Calculated properties

Q: What does r2SCAN give for a (10-1)-oriented Zn7Mo16TcO56 surface [P1, No. 1]?
A: The surface energy is 0.3 J/m².

Task: estimate the HSE06 result for CaGa2O4 [Pna21].
Answer: net moment 0.0 μB per atom